First-principles data

rock-salt barium sulfide (Fm3̄m), at 1 GPa; r2SCAN meta-GGA; melting temperature 2531 K; vs measured: BaS (Fm-3m) at ambient pressure: melting point 2227 °C